Calculations on ordered NaNbSe₀.₅S₂.₅ (Cm, no. 8) with DFT-r2SCAN yield an average distance from the Na site to its 2 nearest neighbors of 2.625 Å.

With DFT-HSE06, we obtain for RbNaAg2Se2 (C2/m) an average distance from the Na site to its 2 nearest neighbors of 2.826 Å.